Calculated properties

low-cristobalite SiO2(101) with 4.9 F per nm², etch step (*O)SiF3 + H(g) → *O• + SiHF3(g) (H• breaking the last Si-O back bond, from the Si side; once the site has reacted with 2 HF), 1.63 nm² supercell / transition-state theory on r2SCAN+rVV10 (remark: this method missed its lab check on barriers; semilocal DFT tends to lower or remove radicals' barriers) / log10 of the reaction rate per free site (s⁻¹) from the gas at 1 Torr and 25 °C -30.5 / log10 of the reaction rate per free site (s⁻¹) from the gas at 1 Torr and 250 °C -15.3 / log10 of the reaction rate per free site (s⁻¹) from the gas at 1 Torr and 600 °C -7.3
Si(100)-(2×1), with one Cl on each dimer atom, etch step (*Si)2SiCl2 + HCl(g) → (*Si)SiCl3 + *SiH (HCl breaking the Si-Si back bond; once the site has reacted with 1 Cl2), 1.18 nm² cell / transition-state theory on RPBE//r2SCAN+rVV10 (remark: r2SCAN+rVV10 missed its lab check on barriers; includes the strain of a crowded layer) / log10 of the reaction rate per free site (s⁻¹) from the gas at 1 Torr and 25 °C -31.9 / log10 of the reaction rate per free site (s⁻¹) from the gas at 1 Torr and 250 °C -17.1 / log10 of the reaction rate per free site (s⁻¹) from the gas at 1 Torr and 600 °C -9.2
clean Si(001)-(2×1) surface, reaction SiHCl3(g) → SiCl3* + H* (dissociative adsorption; SiCl3 goes to the Ge atom and H to the Si atom) at the two atoms of one dimer (bare Si and bare Ge), 2.36 nm² supercell / transition-state theory on r2SCAN+rVV10 (remark: this method missed its lab check on barriers) / log10 of the reaction rate per free site in s⁻¹ from the gas at 1 Torr and 400 °C 0.9 / log10 of the reaction rate per free site in s⁻¹ from the gas at 1 Torr and 600 °C 1.0 / log10 of the reaction rate per free site in s⁻¹ from the gas at 1 Torr and 800 °C 1.2 / log10 of the reaction rate per free site in s⁻¹ from the gas at 1 Torr and 1000 °C 1.3 / log10 of the rate constant in s⁻¹ from the adsorbed state at 400 °C 9.0 / log10 of the rate constant in s⁻¹ from the adsorbed state at 600 °C 9.7